Simulation summary

Calculations on the (112̄0) facet of aluminum monoxycarbide in P6̄m2 (5.2-Å-thick slab) with DFT (r2SCAN) yield a specific surface energy of 1.47 J/m².
Calculations on the (010) surface of Ge2STe in Cm (8.1 Å film) with WC (remark: doubtful: it includes the strain energy of another functional's geometry) yield a specific surface energy of 0.36 J/m².
With DFT-PBE, we obtain for the (100) facet of TiZrO₄ in P4̄2₁m (9.5-Å-thick slab) a specific surface energy of 0.74 J/m².
With DFT-PBE, we obtain for the (010) facet of Ga₂AlAsSb₂ in Imm2 (8.5-Å-thick slab) (remark: doubtful: it includes the strain energy of another functional's geometry) a specific surface energy of 0.48 J/m².
With DFT-PBEsol, we obtain for the (110) facet of CdHgTe₂ in Pmc2₁ (11.9-Å-thick slab) a specific surface energy of 0.19 J/m².
As measured, the (10-10) surface of SiO2 (P3121) has a surface energy of 1 J/m² (quartz, single crystal, (10-10) face). With DFT (LDA), we obtain for the (101̄0) facet of alpha-quartz silica in P3₁21 (5.7-Å-thick slab) (remark: doubtful: it includes the strain energy of another functional's geometry) a specific surface energy of 2.16 J/m².
Calculations on the (112̄0) facet of Mg₃ZnO₄ in P3m1 (6.4-Å-thick slab) with rigid-ion Morse (force field) yield a specific surface energy of 1.25 J/m².
Calculations on the (010) surface of Ga2InP2As in Imm2 (12.0 Å film) with DFT-PBE (remark: doubtful: it includes the strain energy of another functional's geometry) yield a specific surface energy of 0.70 J/m².
Calculations on the (11-20) surface of Cd5S3Se2 in R3m (8.5 Å film) with PET-OMAD-S (machine-learned potential) yield a specific surface energy of 0.37 J/m².
Calculations on the (100) facet of magnesium metasilicate in C2/m (12.3-Å-thick slab) with DFT-PBEsol yield a specific surface energy of 0.24 J/m².
Measurements on Nb (Im-3m) find a mean surface energy of 2.1 J/m² (high temperature, near melting point). With MEAM (force field), we obtain for the (110) facet of bcc niobium (11.7-Å-thick slab) a specific surface energy of 2.27 J/m².
With DFT-PBE, we obtain for the (112̄0) facet of CdHgSTe in R3m (6.7-Å-thick slab) a specific surface energy of 0.16 J/m².
With DFT-PBE, we obtain for the (11-20) surface of PbSnSe2 in R-3m (6.4 Å film) (remark: doubtful: it includes the strain energy of another functional's geometry) a specific surface energy of 0.46 J/m².
With DFT (LDA), we obtain for the (11-20) surface of Ga3In2Sb5 in R3m (6.7 Å film) (remark: doubtful: it includes the strain energy of another functional's geometry) a specific surface energy of 0.61 J/m².
With DFT (r2SCAN), we obtain for the (100) surface of Li2Mg in Cmcm (7.3 Å film) a specific surface energy of 0.62 J/m².
With DFT (LDA), we obtain for the (100) facet of niobium diarsenide in C2/m (12.3-Å-thick slab) (remark: doubtful: it includes the strain energy of another functional's geometry) a specific surface energy of 1.73 J/m².
Calculations on the (001) facet of SrPtSi in P2₁3 (9.8-Å-thick slab) with PET-MAD-S 1.6 (machine-learned potential) yield a specific surface energy of 1.15 J/m².
With DFT (LDA), we obtain for the (010) facet of HZO in Pc (5.0-Å-thick slab) (remark: doubtful: it includes the strain energy of another functional's geometry) a specific surface energy of 1.99 J/m².
Calculations on the (112̄0) facet of CoPt in R3̄m (9.3-Å-thick slab) with DFT (LDA) yield a specific surface energy of 2.58 J/m².
With DFT (r2SCAN), we obtain for the (100) surface of Mg2Cd2HgTeSe4 in C2 (9.7 Å film) a specific surface energy of 0.60 J/m².
Calculations on the (100) facet of Ag₃Cd in Pnnm (5.0-Å-thick slab) with DFT-PBEsol yield a specific surface energy of 0.93 J/m².
With LAK, we obtain for the (100) surface of In3Ga2As5 in I-4m2 (4.3 Å film) (remark: doubtful: it includes the strain energy of another functional's geometry) a specific surface energy of 0.48 J/m².
With DFT-PBEsol, we obtain for the (101̄0) facet of MgYAg in P6̄2m (19.6-Å-thick slab) a specific surface energy of 1.27 J/m².
Calculations on the (010) facet of Ti₂SiGe in P6̄m2 (3.5-Å-thick slab) with DFT-PBEsol yield a specific surface energy of 1.61 J/m².
Calculations on the (101̄0) facet of CoCu in P6₃/mmc (8.5-Å-thick slab) with SevenNet-0 (machine-learned potential) yield a specific surface energy of 1.59 J/m².
With DFT (LDA), we obtain for the (010) facet of ZrTiSi₄ in Amm2 (3.6-Å-thick slab) (remark: doubtful: it includes the strain energy of another functional's geometry) a specific surface energy of 2.30 J/m².
When Fe (Im-3m) is measured, the mean surface energy is 1.95 J/m² (in ultra high vacuum or helium). With DFT-PBEsol, we obtain for the (111) facet of bcc iron in Im3̄m (4.9-Å-thick slab) (remark: doubtful: it includes the strain energy of another functional's geometry) a specific surface energy of 3.09 J/m².
Calculations on the (001) facet of indium monotelluride in Fm3̄m (15.7-Å-thick slab) with PW91 (remark: doubtful: it includes the strain energy of another functional's geometry) yield a specific surface energy of 0.20 J/m².
With PET-MAD-S 1.6 (machine-learned potential), we obtain for the (11-20) surface of GaAl2Sb3 in P3m1 (6.6 Å film) a specific surface energy of 0.65 J/m².
With MACE-MPA-0 (machine-learned potential), we obtain for the (112̄0) facet of GaIn₃As₄ in R3m (8.6-Å-thick slab) a specific surface energy of 0.44 J/m².
With r2SCAN+SOC, we obtain for the (001) facet of HfTiN₂ in Pmmn (18.7-Å-thick slab) (remark: doubtful: it includes the strain energy of another functional's geometry) a specific surface energy of 2.95 J/m².
Calculations on the (100) facet of copper disulfide in Pnnm (7.1-Å-thick slab) with SevenNet-0 (machine-learned potential) yield a specific surface energy of 0.33 J/m².